Computed values

Formula, Space group, System, Method, Result
rhombohedral Nb5CN4, R-3m, under an applied pressure of 6 GPa, PET-OMat-S (machine-learned potential), cell volume per atom 11 Å³ per atom
Sr3Ga, P4/mmm, -, TM, ΔEf -0.2 eV per atom
LiFeBr2I2, C2, -, r2SCAN+rVV10, magnetic moment per atom 0.0 Bohr magnetons per atom
orthorhombic TaRuCoAl, Pmmm, -, BEEF-vdW, computed electronic band gap 0.0 eV